crystal  symmetry  case  theory  remark  result
NaBaAl3N4  P-1  (01-1) surface  HSE06, as a correction to r2SCAN  about 1.2 eV more on a face of like energy  EA (HSE06) -0.98 eV; HSE06 ionization potential of the most stable surface 2.88 eV
Al₂LaN₃  Cmc2₁  (1 0 0)-oriented surface  HSE06, as a correction to r2SCAN  from the mean of two faces 2.1 eV apart; about 0.6 eV more on a face of like energy  EA (HSE06) 1.49 eV; HSE06 ionization potential of the most stable surface 4.27 eV
Sr5LaAlHf3Ge2O18  P3  (11-20) surface  HSE06, as a correction to r2SCAN  -  EA (HSE06) 1.00 eV; E_vac − E_VBM (HSE06) 7.41 eV
Gd₂MgO₆Zr  R3  (112̄0)-oriented surface  HSE06, as a correction to r2SCAN  about 0.4 eV less on a face of like energy  EA (HSE06) 1.13 eV; E_vac − E_VBM (HSE06) 7.24 eV
GaO₃Sc  P6₃cm  (112̄0)-oriented surface  HSE06, as a correction to r2SCAN  -  EA (HSE06) 2.45 eV; E_vac − E_VBM (HSE06) 7.44 eV